Crystal; Space group; Case; Method; Remark; Result
V; Im-3m; interstitial F, under 1 bar each of HF and H2, if no compound forms; r²SCAN+rVV10 on rescaled r²SCAN geometries; "not checked against measurements; run without spin, though r2SCAN would give the crystal moments"; "log10 of the equilibrium concentration of dissolved F in atoms per host atom at 100 °C -6.7; log10 of the equilibrium concentration of dissolved F in atoms per host atom at 400 °C -5.6; log10 of the equilibrium concentration of dissolved F in atoms per host atom at 800 °C -5.0"
B diffusion along the Σ11 (113)[1-10] symmetric tilt grain boundary in bcc W; -; -; DFT-PBEsol; the same calculation in r2SCAN missed its lab check; ΔE for moving the solute from its most stable bulk W site to the segregation site (negative = downhill) -4.42 eV